compound & symmetry & system & theory & result \\
\hline
CNZr2 & P4/mmm & -1.5% strain applied along the [001] axis & DFT-LDA & average DOS within approximately ±0.2 eV of the Fermi level 0.244 states/eV per atom; ⟨vF⟩ 8.061 10⁵ m/s; strain energy 4.710 meV atom⁻¹; stress along the uniaxial loading direction (positive for tension) -8.572 GPa \\
In4S3Te3 & Immm & P = 2 GPa & PBE+D3(BJ) & average DOS within approximately ±0.2 eV of the Fermi level 0.436 states/eV per atom \\